Ba₂GaTaO₆ (Fm-3m, no. 225) / DD-r2SCANH with spin-orbit coupling / excess of the least direct gap over the band gap by DD-r2SCANH 0.00 eV
Na₂Mg₂OS₂ (I4/mmm, no. 139) / r2SCAN+rVV10 / volume 16 Å³ per atom
TlFe₂O₅ (P-1, no. 2) / r2SCAN+U (remark: the magnetic order is undecided) / magnetic moment 0.5 μB per atom
CsSn2BS6 (P1) / HSE06 / computed band gap 3.0 eV
La₂ZnPdO₆ (P2₁/c, no. 14) / PBE / volume 13 Å³ per atom
LiGeIrO₄ (Imma, no. 74), start: r²SCAN / G0W0 from r2SCAN / least direct gap by G0W0 from r2SCAN 4.09 eV / excess of the least direct gap over the band gap by G0W0 from r2SCAN 0.03 eV
CdI2-type SiS2 (P-3m1) / r2SCAN+rVV10 / formation energy -0.7 eV per atom; vs measured: SiS2 (Ibam): formation enthalpy -250.6 kJ/mol (298 K)
Au₂As₂O₇ (Imm2, no. 44) / r2SCAN / density 5.99 g/cm³ / energy above competing phases 148 meV/atom / cohesive energy 3.65 eV/atom
gadolinium metal (P6/mmm, no. 191) / PBE / largest atomic moment 7.30 μB / magnetisation 0.00 T / size of the spin polarisation at Fermi level 0.0 % / lead of parallel spins over the best other order -13 meV per magnetic atom; vs measured: Gd (P63/mmc): ordered moment 6.44 μB (single crystal, for Gd, local 4f moment by spin density integration, below saturation at unstated measurement temperature, excludes conduction electron polarization, polarized neutron diffraction), saturation magnetisation 2.589 T (0 K)
Ba2RuO3(BO3) (R-3m) / r2SCAN (remark: the magnetic order is undecided) / magnetic moment 0.0 μB per atom
Cu(AsF₆)F (Imma, no. 74) / r2SCAN / mean binding energy of Li in the voids 3.67 eV per atom / swelling on filling with Li 6.0 % / mean voltage on filling with Li 3.67 V / energy above rivals once filled with Li 57 meV per atom / mean voltage of filling it with Li 3.67 V
actinium trichloride (P6₃/m, no. 176) / HSE06 / computed band gap 6.4 eV